Calculated properties

With PBEsol on HSE06 geometries, we obtain for substitutional La on the Zr site in monoclinic zirconia (charge +1, spin 1, about C1 symmetry, nucleus: Zr with 7 O at 2.03 to 2.45 Å, 2.06 Å from the atom with the most spin) (remark: a lower, rearranged state exists; the isotropic part is numerically unsure by about 3 MHz; the isotropic part lacks core polarization) a ⁹¹Zr Fermi contact term A_iso of 4.54 MHz.

With HSE06 hybrid DFT, we obtain for substitutional N on the O site in HfZrO₄ (HZO) in Pc (polar orthorhombic phase, Hf and Zr in alternate (001) planes, charge +2, spin 1/2, on the O site with 2 Hf and 1 Zr at a mean 2.11 Å, about C1 symmetry, nucleus: Zr with 6 O at 2.05 to 2.23 Å and 1 N at 2.22 Å, 2.22 Å from the atom with the most spin) (remark: the isotropic part is numerically unsure by about 3 MHz; the isotropic part lacks core polarization) a ⁹¹Zr Fermi contact term A_iso of 6.68 MHz.